ZrSSe (#156), As dopant on a Se site (site 5 of 5), 1 in every 15 substituted
functional: rVV10
substitutional energy: 2.0 eV

Ga2Ag2SeTe3 (#5), P dopant on a Te site (site 2 of 2), 1 in every 12 substituted
functional: MACE-MPA-0 (machine-learned potential)
substitutional energy: 0.6 eV

PtRb4As2 (#166), Te dopant on an As site, 1 in every 8 substituted
functional: hybrid DFT (HSE06)
substitutional energy: -1.6 eV

InIr4La2As3 (#115), Ge dopant on an As site (8-fold site), 1 in every 12 substituted
functional: DFT (PBEsol)
substitutional energy: -0.1 eV

zinc germanate (#141), Sn dopant on a Ge site, 1 in every 4 substituted
functional: DFT (LDA)
remark: doubtful: it includes the strain energy of another functional's geometry
substitutional energy: 0.6 eV

MoZr3HfC5 (#160), O dopant on a C site (site 3 of 5), 1 in every 15 substituted
functional: DFT (r2SCAN)
substitutional energy: -4.4 eV

CdI2-type silicon disulfide, Fe dopant on a Si site, 1 in every 9 substituted
functional: rVV10
substitutional energy: 0.5 eV

Ga3In2As3Sb2 (#8), Te dopant on an As site (site 1 of 3), 1 in every 9 substituted
functional: optB88-vdW
remark: doubtful: it includes the strain energy of another functional's geometry
substitutional energy: 0.0 eV

ZrTi3Mn2 (P4/mmm), Fe substituting for Mn, 1 in 8
functional: MACE-MPA-0 (machine-learned potential)
substitutional energy: -0.2 eV

Zr2WTi2C5 (R3m), B substituting for C (next to 3 Ti and 3 W), 1 in 20
functional: DFT (r2SCAN)
substitutional energy: -0.1 eV

C15 Al2Sc (#227), Y dopant on a Sc site, 1 in every 8 substituted
functional: AM05
remark: doubtful: it includes the strain energy of another functional's geometry
substitutional energy: -0.1 eV

CuAu (#51), Cd dopant on an Au site, 1 in every 16 substituted
functional: PET-OMat-S (machine-learned potential)
substitutional energy: 0.1 eV

Cu (Fm-3m), Cd substituting for Cu, 1 in 27
functional: hybrid DFT (HSE06)
remark: doubtful: it includes the strain energy of another functional's geometry
substitutional energy: 0.3 eV

MgC2 (P42/mnm), In substituting for Mg, 1 in 16
functional: r2SCAN+rVV10
remark: doubtful: the cell's symmetry or starting geometry may have kept it from a lower structure
substitutional energy: 3.1 eV

chalcopyrite silver aluminum sulfide, Ru dopant on an Ag site, 1 in every 10 substituted
functional: hybrid DFT (HSE06)
substitutional energy: 1.7 eV

D03 GaFe3, Zr dopant on a Fe site (next to 8 Fe), 1 in every 24 substituted
functional: DFT (r2SCAN)
substitutional energy: 0.6 eV

PdTa (#129), Bi dopant on a Pd site, 1 in every 16 substituted
functional: DFT (r2SCAN)
substitutional energy: 2.4 eV

SnRh3 (#221), Sb dopant on a Sn site, 1 in every 8 substituted
functional: DFT (PBEsol)
substitutional energy: 0.0 eV

La4Ni3Sb8 (Fmm2), Cd substituting for Sb (site 3 of 3), 1 in 16
functional: hybrid DFT (HSE06)
substitutional energy: 1.8 eV

AuSnSbTe3 (P21/m), Bi substituting for Te (next to 3 Au, 1 Sb and 2 Sn), 1 in 12
functional: SCAN+rVV10
remark: doubtful: it includes the strain energy of another functional's geometry
substitutional energy: 0.5 eV

HfPtSi (Pnma), Nb substituting for Hf, 1 in 8
functional: hybrid DFT (HSE06)
substitutional energy: 0.9 eV

δ-tungsten carbide, Zr dopant on a W site, 1 in every 18 substituted
functional: DFT (PBEsol)
substitutional energy: 1.1 eV

Cu4CsS3 (#123), Mn dopant on a Cu site, 1 in every 16 substituted
functional: SOGGA
remark: doubtful: it includes the strain energy of another functional's geometry
substitutional energy: -0.5 eV

Sb6Se4Te5 (#12), Cl dopant on a Se site (3-fold site), 1 in every 12 substituted
functional: r2SCAN+D3(BJ)
substitutional energy: -0.3 eV

magnesium indium selenide (#82), Te dopant on a Se site, 1 in every 20 substituted
functional: hybrid DFT (HSE06)
remark: doubtful: it includes the strain energy of another functional's geometry
substitutional energy: 0.5 eV

RhNb (#123), Cu dopant on a Rh site, 1 in every 16 substituted
functional: N12
remark: doubtful: it includes the strain energy of another functional's geometry
substitutional energy: 1.0 eV

1T-hafnium ditelluride, Sb dopant on a Te site, 1 in every 18 substituted
functional: MACE-MPA-0 (machine-learned potential)
remark: doubtful: it includes the strain energy of another functional's geometry
substitutional energy: 1.6 eV

In2La5As (#140), Sb dopant on an As site, 1 in every 4 substituted
functional: DFT (PBEsol)
substitutional energy: 0.0 eV

Al5NiTi (#160), Si dopant on an Al site (site 5 of 5), 1 in every 20 substituted
functional: DFT (r2SCAN)
substitutional energy: 0.1 eV

NiCuSrP2 (#119), Zn dopant on a Ni site, 1 in every 5 substituted
functional: r2SCAN+rVV10
substitutional energy: 0.8 eV

chalcopyrite CuGaTe2 (I-42d), As substituting for Ga, 1 in 8
functional: MACE-MPA-0 (machine-learned potential)
substitutional energy: 1.6 eV

dimolybdenum carbide (#162), Re dopant on a Mo site, 1 in every 18 substituted
functional: r2SCAN+rVV10
substitutional energy: 0.5 eV